First-principles data

Formula & System & Method & Remark & Result \\
\hline
fluorinated monoclinic HfO$_{2}$($\bar{1}$11) surface with 18.3 F atoms per nm² & one impact of a neutral 50 eV Kr atom, vertical incidence, aimed 0.1 Å from the highest Hf, line passing 0.54 Å from an F at z = +1.8 Å and 0.10 Å from an Hf at z = 0 (z up from the top), slab 0 K, depth below the host's top atom, negative above & r2SCAN molecular dynamics & one trajectory, not a mean & projectile's kinetic energy 1.2 fs into the simulation 50.01 eV; projectile's kinetic energy 7.3 fs into the simulation 49.85 eV; projectile's kinetic energy 13.4 fs into the simulation 48.01 eV; projectile's kinetic energy 19.8 fs into the simulation 38.04 eV; projectile's kinetic energy 27.6 fs into the simulation 23.32 eV; projectile's kinetic energy 36.5 fs into the simulation 16.27 eV \\
Si(111)–CH$_{3}$ & one impact of a neutral 25 eV Ar atom, perpendicular incidence, aimed 0.1 Å off the highest Si atom, path 0.96 Å from H (2.3 Å above the top) and 0.99 Å from H (2.3 Å above the top), substrate at 0 K, depths from the host's highest atom, positive downward, negative above & r2SCAN molecular dynamics & one trajectory, not a mean & projectile's kinetic energy 112.8 fs into the simulation 0.32 eV; projectile's kinetic energy 153.6 fs into the simulation 0.31 eV; projectile's kinetic energy 194.1 fs into the simulation 0.32 eV; projectile's kinetic energy 234.5 fs into the simulation 0.33 eV; projectile's kinetic energy 275.1 fs into the simulation 0.32 eV \\